DFT results

BLYP predicts that a neutral Mo-on-Ta antisite (site 3 of 4) in Ta5MoN6 (P-6) (36-atom cell, from the pure elements) (remark: doubtful: it includes the strain energy of another functional's geometry) has a defect formation energy of 2.10 eV.
r2SCAN+D3(BJ)-ATM predicts that a neutral missing S atom (V_S) (site 4 of 4) in Hg1 S4 Te4 Zn7 (P3m1, #156) (48-site supercell, all Δμ = 0 relative to the elemental phases) has a defect formation energy of 4.06 eV.